| compound | functional | Bi-H distance (centre to ligand) [Å] | Bi-S distance (centre to ligand) [Å] | intrinsic atomic orbital charge on the central Bi [e] | Bader charge on the central Bi [e] |
|---|---|---|---|---|---|
| gaseous BiH2(SH) | PBE0-D3(BJ) | 1.789 | 2.521 | 0.47 | 0.95 |